We ran SevenNet-l3i5 (machine-learned potential) on Nb2V3N5 (niobium vanadium nitride) (#187) and found that its volume is 9.7 Å³/atom.
We ran PET-OMat-S (machine-learned potential) on Mn4SiC2As (#187) (remark: not the ground state) and found that its lowest optical phonon at the zone centre (negative if imaginary) is 58.62 cm⁻¹.